{"compound": "TiSc2O5", "space_group": "Cmc21", "method": "the study of doping limits (r2SCAN, against HSE06's band edges)", "E_CBM − E_pin for n-type doping [eV]": 0.49, "VBM-referenced Fermi energy at the hole-doping limit [eV]": 2.62}
{"compound": "GaInLi2Si2Te2Se6", "space_group": "P1", "method": "the study of doping limits (r2SCAN+rVV10, against HSE06's band edges)", "E_CBM − E_pin for n-type doping [eV]": 1.40, "VBM-referenced Fermi energy at the hole-doping limit [eV]": 0.87, "min(n-type doping limit below CBM, p-type doping limit above VBM) [eV]": 0.87}
{"compound": "KCuHfSe3", "space_group": "Pnma", "method": "the study of doping limits (r2SCAN, against HSE06's band edges)", "E_CBM − E_pin for n-type doping [eV]": 0.01, "VBM-referenced Fermi energy at the hole-doping limit [eV]": -1.04}
{"compound": "Sn4TeS3", "space_group": "Pm", "method": "the study of doping limits (r2SCAN+rVV10, against HSE06's band edges)", "E_CBM − E_pin for n-type doping [eV]": 0.36}
{"compound": "Hf15BaO31", "space_group": "P1", "method": "the study of doping limits (r2SCAN, against HSE06's band edges)", "E_CBM − E_pin for n-type doping [eV]": 0.57, "VBM-referenced Fermi energy at the hole-doping limit [eV]": 3.45}
{"compound": "YAl7N8", "space_group": "Cm", "method": "the study of doping limits (r2SCAN, against HSE06's band edges)", "E_CBM − E_pin for n-type doping [eV]": -0.07, "VBM-referenced Fermi energy at the hole-doping limit [eV]": 0.69}
{"compound": "ilmenite-type magnesium titanium trioxide", "method": "the study of doping limits (r2SCAN, against HSE06's band edges)", "E_CBM − E_pin for n-type doping [eV]": 0.32, "VBM-referenced Fermi energy at the hole-doping limit [eV]": 2.06}
{"compound": "Zn5Te4S", "space_group": "Imm2", "method": "the study of doping limits (r2SCAN+rVV10, against HSE06's band edges)", "E_CBM − E_pin for n-type doping [eV]": 0.34, "VBM-referenced Fermi energy at the hole-doping limit [eV]": -0.70, "higher of the two doping limits, each measured into the gap from its band edge [eV]": 0.34}
{"compound": "chudobaite (Mg5(HAsO4)2(AsO4)2·10H2O)", "method": "the study of doping limits (r2SCAN, against HSE06's band edges)", "E_CBM − E_pin for n-type doping [eV]": 2.22}
{"compound": "SrCa3Se4", "space_group": "P63mc", "method": "the study of doping limits (r2SCAN+rVV10, against HSE06's band edges)", "E_CBM − E_pin for n-type doping [eV]": -1.07, "VBM-referenced Fermi energy at the hole-doping limit [eV]": -0.50, "higher of the two doping limits, each measured into the gap from its band edge [eV]": -0.50}
{"compound": "beta′-arsenic(III) telluride", "space_group": "P21/m", "method": "the study of doping limits (r2SCAN+rVV10, against HSE06's band edges)", "E_CBM − E_pin for n-type doping [eV]": 0.28, "VBM-referenced Fermi energy at the hole-doping limit [eV]": -0.08, "min(n-type doping limit below CBM, p-type doping limit above VBM) [eV]": -0.08}
{"compound": "In2Ga4O9", "space_group": "P-3c1", "method": "the study of doping limits (r2SCAN, against HSE06's band edges)", "E_CBM − E_pin for n-type doping [eV]": -0.87, "VBM-referenced Fermi energy at the hole-doping limit [eV]": 1.29}